rhombohedral KIO3 in R3m; DFT (r2SCAN); highest piezoelectric coupling k² for thickness-longitudinal vibration: 52.9 %; piezoelectric charge coefficient d33 along the direction of its maximum: 63.3 pC/N; maximum longitudinal piezoelectric stress coefficient: 1.51 C/m²; maximum effective transverse piezoelectric coefficient e31,f: 0.40 C/m²; maximum piezoelectric voltage constant g33: 419.0 mV m/N; largest ratio of the squared effective piezoelectric coefficient e31,f to the absolute permittivity: 1.1 GPa
potassium cyanide in Imm2; DFT (r2SCAN); highest piezoelectric coupling k² for thickness-longitudinal vibration: 1.3 %; maximum longitudinal piezoelectric stress coefficient: 0.11 C/m²
CaBO2(OH) in P21; DFT (r2SCAN); highest piezoelectric coupling k² for thickness-longitudinal vibration: 1.0 %; piezoelectric charge coefficient d33 along the direction of its maximum: 1.9 pC/N; maximum longitudinal piezoelectric stress coefficient: 0.34 C/m²; maximum effective transverse piezoelectric coefficient e31,f: 0.21 C/m²; maximum piezoelectric voltage constant g33: 33.2 mV m/N; largest ratio of the squared effective piezoelectric coefficient e31,f to the absolute permittivity: 0.7 GPa
molybdenum(VI) oxide in Pc; DFT (r2SCAN); highest piezoelectric coupling k² for thickness-longitudinal vibration: 69.1 %; piezoelectric charge coefficient d33 along the direction of its maximum: 181.5 pC/N; maximum longitudinal piezoelectric stress coefficient: 4.12 C/m²; maximum effective transverse piezoelectric coefficient e31,f: 6.23 C/m²; maximum piezoelectric voltage constant g33: 178.4 mV m/N; largest ratio of the squared effective piezoelectric coefficient e31,f to the absolute permittivity: 73.1 GPa
Sr7H12Br2 in P-6; DFT (r2SCAN); highest piezoelectric coupling k² for thickness-longitudinal vibration: 0.2 %; piezoelectric charge coefficient d33 along the direction of its maximum: 2.3 pC/N; maximum longitudinal piezoelectric stress coefficient: 0.12 C/m²; maximum effective transverse piezoelectric coefficient e31,f: 0.15 C/m²; maximum piezoelectric voltage constant g33: 27.2 mV m/N; largest ratio of the squared effective piezoelectric coefficient e31,f to the absolute permittivity: 0.3 GPa
Na2SrSnSe4 in Fmm2; r2SCAN+rVV10; highest piezoelectric coupling k² for thickness-longitudinal vibration: 30.5 %; maximum longitudinal piezoelectric stress coefficient: 1.30 C/m²; maximum effective transverse piezoelectric coefficient e31,f: 1.87 C/m²; largest ratio of the squared effective piezoelectric coefficient e31,f to the absolute permittivity: 15.9 GPa; highest piezoelectric coupling k² for thickness-shear vibration: 63.5 %
Li5BaF7 in P31c; DFT (r2SCAN); highest piezoelectric coupling k² for thickness-longitudinal vibration: 7.2 %; piezoelectric charge coefficient d33 along the direction of its maximum: 14.6 pC/N; maximum longitudinal piezoelectric stress coefficient: 1.03 C/m²; maximum effective transverse piezoelectric coefficient e31,f: 0.86 C/m²; maximum piezoelectric voltage constant g33: 118.7 mV m/N; largest ratio of the squared effective piezoelectric coefficient e31,f to the absolute permittivity: 6.6 GPa
CaMgF4 in Cmc21; DFT (r2SCAN); highest piezoelectric coupling k² for thickness-longitudinal vibration: 12.8 %; maximum longitudinal piezoelectric stress coefficient: 1.28 C/m²; maximum effective transverse piezoelectric coefficient e31,f: 2.70 C/m²; largest ratio of the squared effective piezoelectric coefficient e31,f to the absolute permittivity: 41.3 GPa; dh: 1.0 pC/N; minimum principal converse piezoelectric coefficient d with the field along the polar axis: -1.9 pC/N
Na2CdSiO4 in Pmn21; DFT (r2SCAN); highest piezoelectric coupling k² for thickness-longitudinal vibration: 10.1 %; piezoelectric charge coefficient d33 along the direction of its maximum: 12.5 pC/N; maximum longitudinal piezoelectric stress coefficient: 0.84 C/m²; maximum effective transverse piezoelectric coefficient e31,f: 0.87 C/m²; maximum piezoelectric voltage constant g33: 179.9 mV m/N; largest ratio of the squared effective piezoelectric coefficient e31,f to the absolute permittivity: 12.8 GPa
BaZnB2O5 in C2; DFT (r2SCAN); highest piezoelectric coupling k² for thickness-longitudinal vibration: 1.0 %; piezoelectric charge coefficient d33 along the direction of its maximum: 5.5 pC/N; maximum longitudinal piezoelectric stress coefficient: 0.34 C/m²; maximum effective transverse piezoelectric coefficient e31,f: 0.39 C/m²; maximum piezoelectric voltage constant g33: 80.5 mV m/N; largest ratio of the squared effective piezoelectric coefficient e31,f to the absolute permittivity: 2.3 GPa
Ba(OH)F in Pmn21; DFT (r2SCAN); highest piezoelectric coupling k² for thickness-longitudinal vibration: 0.9 %; maximum longitudinal piezoelectric stress coefficient: 0.18 C/m²; maximum effective transverse piezoelectric coefficient e31,f: 0.76 C/m²; dh: 1.1 pC/N
Na2ZnSiS4 in I-4; DFT (r2SCAN); highest piezoelectric coupling k² for thickness-longitudinal vibration: 6.8 %; maximum longitudinal piezoelectric stress coefficient: 0.60 C/m²; maximum effective transverse piezoelectric coefficient e31,f: 1.59 C/m²; dh: 0.0 pC/N
BaTaVO6 in Pc; DFT (r2SCAN); highest piezoelectric coupling k² for thickness-longitudinal vibration: 16.7 %; piezoelectric charge coefficient d33 along the direction of its maximum: 36.0 pC/N; maximum longitudinal piezoelectric stress coefficient: 3.76 C/m²; maximum effective transverse piezoelectric coefficient e31,f: 2.95 C/m²; maximum piezoelectric voltage constant g33: 69.4 mV m/N; largest ratio of the squared effective piezoelectric coefficient e31,f to the absolute permittivity: 22.5 GPa
RbCaIrH6 in P63mc; DFT (r2SCAN); highest piezoelectric coupling k² for thickness-longitudinal vibration: 14.6 %; piezoelectric charge coefficient d33 along the direction of its maximum: 28.9 pC/N; maximum longitudinal piezoelectric stress coefficient: 0.37 C/m²; maximum effective transverse piezoelectric coefficient e31,f: 0.36 C/m²; maximum piezoelectric voltage constant g33: 455.0 mV m/N; largest ratio of the squared effective piezoelectric coefficient e31,f to the absolute permittivity: 2.0 GPa
KCa(CO3)F in P-6m2; DFT (r2SCAN); highest piezoelectric coupling k² for thickness-longitudinal vibration: 0.8 %; piezoelectric charge coefficient d33 along the direction of its maximum: 3.7 pC/N; maximum longitudinal piezoelectric stress coefficient: 0.27 C/m²; maximum piezoelectric voltage constant g33: 46.3 mV m/N; dh: 0.0 pC/N; maximum shear piezoelectric coefficient: 7.4 pC/N
Ba2(OH)3I in P-62m; r2SCAN+rVV10; highest piezoelectric coupling k² for thickness-longitudinal vibration: 0.5 %; maximum longitudinal piezoelectric stress coefficient: 0.15 C/m²; maximum effective transverse piezoelectric coefficient e31,f: 0.27 C/m²; largest ratio of the squared effective piezoelectric coefficient e31,f to the absolute permittivity: 0.8 GPa; dh: 0.0 pC/N